| compound | space group | system | method | remark | result |
|---|---|---|---|---|---|
| epsilon1-tricopper germanide(1 0 0) slab | - | 6.2 Å film | WC | - | density of electronic states g(E) within roughly 0.2 eV on either side of the Fermi level 0.391 states/eV per atom |
| tetragonal Ta$_{2}$Pd$_{9}$Zn | No. 123 | - | GGA-PBEsol | doubtful | density of electronic states g(E) within roughly 0.4 eV on either side of the Fermi level 0.443 states/eV per atom |
| cubic WCrMn$_{4}$ | No. 216 | - | GGA-PBEsol | - | length of lattice vector a 6.505 Å |
| triclinic MgBeGe$_{2}$P$_{3}$Sb | No. 1 | - | r²SCAN | - | hole eff. mass (directional harmonic avg.) 0.267 m_e; Voigt–Reuss–Hill shear modulus 41.55 GPa; VRH Young's modulus 104.2 GPa; mixing energy relative to Be$_{2}$Ge$_{2}$P$_{3}$Sb and Mg$_{2}$Ge$_{2}$P$_{3}$Sb in the C2 structure 39.60 meV per atom; Poisson's ratio from the Hill-averaged bulk and shear moduli 0.254; speed of sound (longitudinal, polycrystalline) 5.765 km/s |
| tetragonal Pd$_{2}$OCl$_{2}$ (palladium(II) oxide chloride) | No. 141 | neutral vacancy on the Cl sublattice, 30-atom cell | GGA-PBEsol | doubtful: the moment doesn't fit the electron count, so bands are partly filled on this k-mesh | net spin magnetisation per cell 0.555 μ_B; maximum atom-resolved spin moment 0.104 μ_B |
| monoclinic MgCdHgS$_{3}$ | No. 8 | neutral Cd-on-Mg antisite defect (site 2 of 2), 24-atom cell | r²SCAN | - | avg. 1NN radial relaxation around the defect (+ outward, − inward) 0.075 Å; maximum host-atom displacement Δr$_{max}$ 0.096 Å |
| rhombohedral Hf$_{3}$Zr$_{2}$V$_{3}$N$_{8}$ | No. 160 | - | DFT-LDA | doubtful: the cell's symmetry or starting geometry may have kept it from a lower structure | density of electronic states g(E) within roughly 0.4 eV on either side of the Fermi level 0.541 states/eV per atom |
| hexagonal ZrZn$_{3}$(0001) slab | No. 194 | 6.5 Å film | WC | doubtful | density of electronic states g(E) within roughly 0.2 eV on either side of the Fermi level 0.664 states/eV per atom |
| cubic Pd$_{2}$AgTe$_{4}$ | No. 227 | Bi replacing Ag, 1 in 8 | HSE | - | density of electronic states g(E) within roughly 0.4 eV on either side of the Fermi level 0.449 states/eV per atom |
| rhombohedral Y$_{2}$Pd$_{6}$Si | No. 166 | - | GGA-PBEsol | - | density of electronic states g(E) within roughly 0.4 eV on either side of the Fermi level 0.356 states/eV per atom |
| orthorhombic Pd$_{2}$Ni | No. 71 | - | PET-OMat-S (machine-learned potential) | - | Voigt–Reuss–Hill shear modulus 51.93 GPa; VRH Young's modulus 141.3 GPa; Poisson's ratio from the Hill-averaged bulk and shear moduli 0.360; speed of sound (longitudinal, polycrystalline) 4.698 km/s; shear sound speed (polycrystalline) 2.195 km/s; Debye temperature from elastic constants 305.7 K |
| CrAlF6 | R-3 | neutral Al vacancy, 32-atom cell | N12 | - | net spin magnetisation per cell 9 μ_B; maximum atom-resolved spin moment 2.752 μ_B |